optB86b-vdW predicts that InYO2 (R-3m) has an E_f of -1.81 eV atom⁻¹.
N12 predicts that Ga2AlNP2 (Imm2) has an E_f of -0.38 eV atom⁻¹.
DFT-LDA gives cubic NbIrSi (No. 216) an E_f of -0.72 eV atom⁻¹.
MACE-MPA-0 (machine-learned potential) predicts that trigonal ordered InP₀.₅Sb₀.₅ (No. 156) has an E_f of -0.13 eV atom⁻¹.